DFT results

With SevenNet-l3i5+D3(BJ) (machine-learned potential), we obtain for AlInGa2O6 in P-3m1 a volume of 10.8 Å³ per atom.

With PBE, we obtain for ordered Sc0.875In0.125N in P2/m (-3% (001) biaxial strain) a longest distance from N to its first shell of neighbours of 2.301 Å and a strain normal to the (001) plane of 1.355 %.

Calculations on GaAl in C2/m (+3% biaxial strain in the (001) plane) with r2SCAN yield a mean Fermi velocity of 13.59 10⁵ m/s, an energy relative to the unstrained cell of 10.52 meV/atom and a mean in-plane stress, positive in tension of 3.024 GPa.

Calculations on CdZnSSe in P3m1 (+3% (11-20) biaxial strain) with PBE yield an electron effective mass of 0.08 electron masses.

With WC, we obtain for a nanosheet of Sb2Te3 (antimony tritelluride) (uniaxially strained by +1.6% along a shortest lattice vector, transverse dimensions unchanged) a theoretical band gap of 0.54 eV.

With LDA, we obtain for SrCdO2 in P4/mmm a volume of 14.9 Å³ per atom.

Calculations on Mg2CdCaTe4 in Cm with SevenNet-0 (machine-learned potential) yield a formation energy of -0.92 eV per atom.

Calculations on FeCoPtNi in Pmmm (strained +1.8% in shear between [001] and [010]) with PBEsol yield a density of states within about 0.2 eV of the Fermi level of 0.717 states/eV per atom, a spin polarisation near the Fermi level of -41.26 %, a largest spin moment on one atom of 2.844 μB, an energy relative to the unstrained cell of 1.911 meV/atom and a shear stress of 2.807 GPa.